{"formula": "AgSF", "sg": "P-1", "xc": "DFT-r2SCAN", "principal EFG component Vzz at the F site [×10²¹ V/m²]": -3.24, "ηQ(F)": 0.20}
{"formula": "Rb3Tb2DyTe6", "sg": "C2/m", "xc": "r²SCAN+rVV10", "energy separation between the two highest valence bands [eV]": 0.00}